DFT results

At the HSE06 + one-dimensional multiphonon theory level, Ga(Sn) in rutile SnO2 (P42/mnm) (total magnetization (μB): 2 for q = +1, 1 for q = 0, metastable minimum for q = 0) (remark: the carrier changes its orbital on the way; from an extrapolated curve; such values missed their lab check badly, and real capture can be far faster) shows a direct multiphonon hole capture cross-section at 300 K, charge state 0 of 9.8e-17 cm², a direct multiphonon hole capture cross-section at 150 K, charge state 0 of 1.2e-17 cm², a direct multiphonon hole capture cross-section at 450 K, charge state 0 of 2.6e-16 cm², a direct multiphonon hole capture coefficient at 300 K for the defect in charge state 0 of 9.7e-10 cm³/s and a local Arrhenius activation energy of the cross-section for capturing a hole at charge 0, near 300 K of 0.07 eV. At the r2SCAN + one-dimensional multiphonon theory with HSE06 coupling level, Ca on Ga's site next to Mn on Ga's site in wurtzite GaN (P63mc) (net spin 3 μB at charge 0 and 4 μB at charge -1) (remark: from an extrapolated curve; other routes probably dominate; such values missed their lab check badly, and real capture can be far faster) shows a direct multiphonon hole capture cross-section at 300 K, charge state -1 of 3.6e-16 cm². At the r2SCAN + one-dimensional multiphonon theory with HSE06 coupling level, Rh(Hf) in ordered Hf0.5Zr0.5O2 (Pc) (total magnetization (μB): 1 for q = -4, 0 for q = -5, metastable minimum for q = -5) (remark: it has rearranged away from the named sites; one charge is never the lowest (negative U); the repulsion is overstated; such values missed their lab check badly, and real capture can be far faster) shows a direct MPE electron capture cross section at 300 K (initial charge -4) of 3e-24 cm². According to DD-r2SCAN + one-dimensional multiphonon theory with HSE06 coupling, Ga on Al's site next to interstitial H in alpha-Al2O3 (R-3c) (net spin 1 μB at charge 0 and 0 μB at charge -1) (remark: one charge is never the lowest (negative U); such values missed their lab check badly, and real capture can be far faster) has a direct MPE electron capture cross section at 300 K (initial charge 0) of 4.3e-18 cm².